Simulation summary

| crystal | symmetry | theory | result |
|---|---|---|---|
| CuSiF6 | P-1 | r2SCAN+U | G 26 GPa; Young's modulus E 65 GPa |
| BaZnSi3 | Pnma | r2SCAN+rVV10 | incompressibility 67 GPa |